DFT results

formula & case & functional & remark & standard-state Gibbs free energy change (25 °C) [kJ/mol] \\
\hline
aqueous conversion of [As(C3H3O4)2(OH)4]⁻ (octahedral, singlet, ligand bound by 2 carboxyl O, protonated at carboxyl O ×2) to [As(C3H2O4)2(OH)2]⁻ (octahedral, singlet, ligand bound by 4 carboxyl O) & balanced by liquid water; ligand, in any protonation state: malonate & LC-ωPBE-D3(BJ)/SMD//B3LYP-D4 with no outer waters & not checked against measurements & -32.5 \\
the aqueous conversion of [Bi(C6H4O7)(H2O)3]⁻ (distorted pentagonal pyramidal, singlet, ligand bound by 1 alcohol O and 2 carboxyl O) to [Bi(C6H4O7)(H2O)4]⁻ (pentagonal bipyramidal, singlet, ligand bound by 1 alcohol O and 2 carboxyl O) & balanced by liquid water; ligand, in any protonation state: citrate & PBE0-D3(BJ)/SMD//B3LYP-D4 with no outer waters & not checked against measurements & 10.0 \\
aqueous conversion of [Cu(C10H13N2O8)]⁻ (distorted octahedral, doublet, ligand bound by 2 amine N and 4 carboxyl O, protonated at carboxyl O) to [Cu(C10H13N2O8)(H2O)]⁻ (octahedral, doublet, ligand bound by 2 amine N and 3 carboxyl O, protonated at carboxyl O) & balanced by liquid water; ligand, in any protonation state: ethylenediaminetetraacetate & r²SCAN-D4/SMD//B3LYP-D4 with no outer waters & not checked against measurements & 10.8 \\
aqueous conversion of [Sb(H3SiO4)2(OH)(H2O)] (seesaw, singlet, ligand bound by 2 O, protonated at O ×6) to [Sb(H3SiO4)2(OH)] (trigonal pyramidal, singlet, ligand bound by 2 O, protonated at O ×6) & balanced by liquid water; ligand, in any protonation state: silicate & PBE0-D3(BJ)/SMD//B3LYP-D4 with no outer waters & not checked against measurements & -4.1 \\
aqueous conversion of [Bi(C2H4NO2)2(H2O)3]⁺ (roughly pentagonal bipyramidal, singlet, ligand bound by 2 amine N and 2 carboxyl O) to [Bi(C2H4NO2)(C2H5NO2)(OH)(H2O)3]⁺ (pentagonal bipyramidal, singlet, ligand bound by 1 amine N and 2 carboxyl O, protonated at amine N) & balanced by liquid water; ligand, in any protonation state: glycinate & r²SCAN-D4/SMD//B3LYP-D4 with no outer waters & not checked against measurements & 6.6 \\
the aqueous conversion of [Pt(C2H7NO)2]²⁺ (square planar, singlet, ligand bound by 2 alcohol OH and 2 amine N, protonated at coordinated alcohol O ×2) to [Pt(C2H7NO)2(H2O)2]²⁺ (square planar, singlet, ligand bound by 2 amine N, protonated at alcohol O ×2) & balanced by liquid water; ligand, in any protonation state: ethanolamine & PBE0-D3(BJ)/SMD//B3LYP-D4 with no outer waters & not checked against measurements & 16.5 \\
the aqueous conversion of [Pt(CH2N5)(OH)(H2O)2] (square planar, singlet, ligand bound by 1 ring N) to [Pt(CH3N5)(OH)2(H2O)] (square planar, singlet, ligand bound by 1 ring N, protonated at ring N) & balanced by liquid water; ligand, in any protonation state: 5-aminotetrazolate & r²SCAN-D4/SMD//B3LYP-D4 with no outer waters & not checked against measurements & 1.4 \\
aqueous conversion of [MoO(C2O4)(OH)(H2O)2] (distorted octahedral, doublet, ligand bound by 2 carboxyl O) to [MoO(C2O4)(OH)(H2O)] (trigonal bipyramidal, doublet, ligand bound by 2 carboxyl O) & balanced by liquid water; ligand, in any protonation state: oxalate & ωB97M-V/SMD//B3LYP-D4 with no outer waters & not checked against measurements & 8.7 \\
aqueous conversion of [Ce(O2)(H2O)7]²⁺ (distorted tricapped trigonal prismatic, singlet, ligand bound by 2 O) to [Ce(O2)(H2O)5]²⁺ (pentagonal bipyramidal, singlet, ligand bound by 2 O) & balanced by liquid water; ligand, in any protonation state: peroxide & ωB97M-V/SMD//B3LYP-D4 with no outer waters & not checked against measurements & 9.8 \\
the aqueous conversion of [CuF4(H2O)2]⁻ (octahedral, triplet) to [CuF4(H2O)]⁻ (square pyramidal, singlet) & balanced by liquid water & LC-ωPBE-D3(BJ)/SMD//B3LYP-D4 with no outer waters & not checked against measurements & -17.0 \\
the aqueous conversion of [Sr(C4H4O6)(H2O)6] (dodecahedral, singlet, ligand bound by 2 carboxyl O, protonated at alcohol O ×2) to [Sr(C4H4O6)(H2O)7] (capped square antiprismatic, singlet, ligand bound by 2 carboxyl O, protonated at alcohol O ×2) & balanced by liquid water; ligand, in any protonation state: L-tartrate & r²SCAN-D4/SMD//B3LYP-D4 with no outer waters & not checked against measurements & 9.2 \\
aqueous conversion of [Pb(SO4)2(H2O)3]²⁻ (roughly square pyramidal, singlet, ligand bound by 2 sulfuryl O) to [Pb(SO4)2]²⁻ (pyramidal, with the ion at the apex, singlet, ligand bound by 4 sulfuryl O) & balanced by liquid water; ligand, in any protonation state: sulfate & r²SCAN-D4/SMD//B3LYP-D4 with no outer waters & not checked against measurements & -1.5 \\